Simulation summary

Compound & Space group & System & Method & Remark & Heat of formation [eV/atom] \\
\hline
CrSn2 & P6422 & - & DFT (LDA) & doubtful: it includes the strain energy of another functional's geometry & 0.43 \\
orthorhombic PbO & - & sheet, layer count 1 & PBE+D3(BJ) & - & -1.05 \\
Li2CrO3 & Cc & - & DFT-r2SCAN & doubtful: it includes the strain energy of another functional's geometry & -2.23 \\
HfZrCl8 & P2 & - & PET-OMat-S (machine-learned potential) & doubtful: it includes the strain energy of another functional's geometry & -2.03 \\
TiNbO4 & Pc & - & optB88-vdW & doubtful: it includes the strain energy of another functional's geometry & -3.15 \\
Hf2Se3S & P-3m1 & - & rev-vdW-DF2 & - & -1.49 \\
CrGaO3 & R3c & - & LAK & doubtful: it includes the strain energy of another functional's geometry & -2.33 \\
WGeSi & P4/mmm & - & SCAN & doubtful: it includes the strain energy of another functional's geometry & -0.08 \\
Mg2AuCd & Fm-3m & - & DFT-PBEsol & - & -0.36 \\
WMoTeSe3 & - & sheet & PET-OMAD-S (machine-learned potential) & - & -0.45 \\
Cu6In3Al2GaO12 & P-31m & - & DFT-PBE & - & -1.40 \\
Y3BiO4Se2 & Amm2 & - & DFT-PBE & doubtful: it includes the strain energy of another functional's geometry & -2.54 \\
LiC6 & P6/mmm & - & DFT-PBE & doubtful: it includes the strain energy of another functional's geometry & -0.12 \\
Ta6Mo & C2/m & - & PET-OMAD-S (machine-learned potential) & - & -0.06 \\
Mg2SnS3 & P-3m1 & - & DFT-r2SCAN & - & -1.21 \\
Pt2GeSi & Pmma & - & DFT-PBE & - & -0.47 \\